Calculated properties

Within r2SCAN ΔSCF on r2SCAN+rVV10 geometries, a surface W atom (bonded to 10 W, and to Sn of the adsorbate; level with the adsorbate-free surface's top heavy atom) beside reacted Sn(NMe2)4 (split into C4H12N2Sn (on W) and 2 × C2H6N (on W)) on adsorbate-free W (110) facet (coverage 0.88 per nm²) (remark: its lab check passed, but had no case like this; other products may be lower) is found to have a core-level W 4f7/2 binding energy (from the Fermi level, calibrated to one measured line) of 31.03 eV, a core-level W 4f7/2 binding-energy shift (relative to the substrate's own line) of -0.36 eV, an initial-state part of the W 4f7/2 shift (relative to the substrate's own line) of -0.26 eV and a final-state (screening) part of the W 4f7/2 shift (relative to the substrate's own line) of -0.10 eV.